A Co-on-Au substitution (site 4 of 4) in tetragonal Au9CuIn2 [P4/mmm, No. 123] (1/18 substitution) was studied in GGA-PBEsol, where its DOS within ~0.4 eV of EF equals 0.415 states/eV per atom, its DOS spin polarization near EF equals -19.91 % and its maximum atom-resolved spin moment equals 1.381 μ_B.
InGaAlN3 [Imm2] was studied in GGA-PBEsol, where its atomic volume equals 12.3 Å³ per atom.
Within v2-sregTM, a neutral vacant Al site (next to 10 Al and 2 Ni) in tetragonal Al8Ni [I4/mmm, No. 139] (27-atom supercell) (remark: doubtful) is found to have a DOS within ~0.4 eV of EF of 0.460 states/eV per atom.
A neutral Hf antisite on the Al site (site 2 of 3) in monoclinic Al5HfRh6 [C2/m, No. 12] (36 atoms per supercell, pure elements as reference) was studied in optB86b-vdW (remark: doubtful: it includes the strain energy of another functional's geometry), where its formation enthalpy equals 0.76 eV.
KZrO3 [C2/m] was studied in MACE-MPA-0+D3(BJ) (machine-learned potential), where its modulus of rigidity (Hill average) equals 39.94 GPa, its polycrystalline Young's modulus (Hill) equals 105.5 GPa, its highest phonon frequency at q = 0 for the cell used in the calculation equals 968.0 cm^-1, its Poisson's ratio (Voigt–Reuss–Hill average) equals 0.321, its polycrystalline longitudinal elastic wave velocity vl equals 6.161 km s⁻¹ and its polycrystalline transverse sound velocity equals 3.164 km s⁻¹.
Within GGA-PBEsol, the monoclinic C6Hf5Ta (010) surface [C2/m, No. 12] (t_film = 14.6 Å) is found to have a surface energy γ of 3.80 J m⁻².
A (010) film of FeCo5 (about 10 Å thick) was studied in GGA-PBEsol, where its WF equals 4.72 eV.
the tetragonal Ni2Si2Zr (100) surface [I4/mmm, No. 139] (t_film = 9.3 Å) was studied in r²SCAN, where its WF equals 4.60 eV.